DFT results

Q: What does DFT-LDA give for L12 Ni3Pd?
A: The density of states within about 0.4 eV of the Fermi level is 1.526 states/eV per atom, the spin polarisation near the Fermi level is -62.50 % and the largest spin moment on one atom is 0.732 μB.

Task: estimate the DFT (PBEsol) result for substitutional Mg on the Al site (Mg_Al) in rhombohedral Al3V2As3 (R32, #155) (8.33% Mg).
Answer: density of states within about 0.4 eV of the Fermi level 0.626 states/eV per atom, spin polarisation near the Fermi level -7.21 %, net spin moment of the cell 9.712 μB and largest spin moment on one atom 1.242 μB

Q: What does DFT (r2SCAN) give for the neutral Ti vacancy (V_Ti) in trigonal Hf2TiCN2 (P3m1, #156) (24-atom cell)?
A: The density of states within about 0.4 eV of the Fermi level is 0.154 states/eV per atom.

Q: What does SCAN give for tetragonal La2Pd3IrGe4 (P4mm, #99)?
A: The density of states within about 0.4 eV of the Fermi level is 0.538 states/eV per atom.

Task: estimate the DFT (PBE) result for substitutional B on the Si site (B_Si) in tetragonal PbSiGe2 (P-4m2, #115) (1 in 8).
Answer: density of states within about 0.4 eV of the Fermi level 0.162 states/eV per atom

Task: estimate the DFT (r2SCAN) result for B2 VMn.
Answer: density of states within about 0.4 eV of the Fermi level 0.396 states/eV per atom

Q: What does DFT (PBEsol) give for substitutional P on the B site (P_B) (site 1 of 2) in orthorhombic ScTaB4 (Pmmm, #47) (25% P)?
A: The density of states within about 0.4 eV of the Fermi level is 0.386 states/eV per atom.

Q: What does DFT (r2SCAN) give for neutral antisite Ga on the Y sublattice (Ga_Y) in tetragonal YCoGa5 (P4/mmm, #123) (28-atom cell)?
A: The density of states within about 0.4 eV of the Fermi level is 0.366 states/eV per atom.

Task: estimate the DFT (PBE) result for a neutral Pb interstitial in KPb2 (Fd-3m) (24-atom cell).
Answer: density of states within about 0.4 eV of the Fermi level 0.449 states/eV per atom

Q: What does DFT-LDA give for a neutral Nb vacancy in VNbC2 (P-6m2) (36-atom cell)?
A: The density of states within about 0.4 eV of the Fermi level is 0.685 states/eV per atom.

Task: estimate the optB86b-vdW result for substitutional Mg on the Na site (Mg_Na) in cubic ordered Na0.5Li0.5Pt2 (F-43m, #216) (1 in 4).
Answer: density of states within about 0.4 eV of the Fermi level 0.381 states/eV per atom

Task: estimate the DFT (PBE) result for the neutral Mo vacancy (V_Mo) in orthorhombic TiMo2Si6 (C222, #21) (36-atom cell).
Answer: density of states within about 0.4 eV of the Fermi level 0.371 states/eV per atom